In4S5 (R-3m) / r2SCAN+rVV10 / photon-energy span of the optically clear window above the lowest-lying plasmon mode: 0.73 eV / bandwidth of hyperbolic dispersion: 0.66 eV / CIELAB chroma C*ab: 19 / L*: 42 / a* value: 6 / b*: -18
Tm3S4 (C2/m) / r2SCAN+rVV10 / photon-energy span of the optically clear window above the lowest-lying plasmon mode: 1.68 eV / bandwidth of hyperbolic dispersion: 0.13 eV / CIELAB chroma C*ab: 15 / L*: 36 / a* value: 0.00 / b*: -15
Ta2N3 (P-4m2) / r2SCAN+rVV10 / photon-energy span of the optically clear window above the lowest-lying plasmon mode: 0.19 eV / bandwidth of hyperbolic dispersion: 0.72 eV / CIELAB chroma C*ab: 4 / L*: 63 / a* value: -1 / b*: -4
In5SnO6(OH)6 (P1) / DFT-r2SCAN / photon-energy span of the optically clear window above the lowest-lying plasmon mode: 3.29 eV / bandwidth of hyperbolic dispersion: 0.06 eV / CIELAB chroma C*ab: 15 / L*: 21 / a* value: -4 / b*: -15